Computed values

| Formula | Symmetry | Theory | Result |
|---|---|---|---|
| CuAgIn2S2Se2 | P1 | HSE06 | mean separation ⟨d⟩ between copper and its 4 closest neighbors 2.414 Å |
| Ba3CuAg2O6 | C2/m | r2SCAN | mean separation ⟨d⟩ between copper and its 4 closest neighbors 1.916 Å; mean separation ⟨d⟩ between silver and its 4 closest neighbors 2.180 Å |
| CuCo3Pr2B4 | C222 | PBEsol | mean separation ⟨d⟩ between copper and its 4 closest neighbors 2.071 Å |
| SnCdAgCuSSe3 | P1 | r2SCAN | mean separation ⟨d⟩ between copper and its 4 closest neighbors 2.382 Å |